{"compound": "free pair of neutral chromium and mercury atoms", "system": "lowest-energy spin-unrestricted solution found", "method": "scalar-relativistic PBE0", "remark": "unlike r2SCAN's", "N↑ − N↓ at 1.2 Å separation": 2}
{"compound": "La-doped monoclinic Hf0.5Zr0.5O2 (P21/c) with La on 12.5% of cation sites and charge-compensating vacancies on 3.12% of O sites", "system": "εxx = εyy = 0% referred to the polar phase's (001) plane, this phase's own lowest-energy orientation, one SQS realization, Hf14Zr14La4O62", "method": "HSE06 on r²SCAN+rVV10 geometries", "remark": "not checked against measurements", "calculated E_gap (counting any defect levels) [eV]": 5.18}